First-principles data

Calculations on gaseous LaCl3(PMe3)⁻ (doublet, anion of: trichloro(trimethylphosphine)lanthanum) with ωB97X-D3(BJ) yield a highest Hirshfeld spin population on one Cl atom of 0.02 and a Hirshfeld spin population on the trimethylphosphine ligand of 0.15.